When NiPd2Co [P-6m2] is calculated with DFT-r2SCAN, the electronic DOS in a window of about ±0.4 eV centered on the Fermi energy is 1.025 states/eV per atom, the spin polarization around the Fermi energy is -72.35 % and the highest spin moment of any atom is 2.170 Bohr magnetons.